* Cu2FeNa3O6 in C2/m: r2SCAN+U bulk modulus 127 GPa
* ZnBeSe2 in I-42d: DFT (r2SCAN) bulk modulus 72 GPa